crystal  symmetry  case  method  interfacial work of adhesion to (0001)-oriented cobalt, with both relaxation and energies from an ML potential rather than DFT [J/m^2]
Mo₂Ta₂C₃  R3̄m  partner: Co(0001), face: (0 0 1)  a learned potential, on a structure that it relaxed and DFT didn't  4.92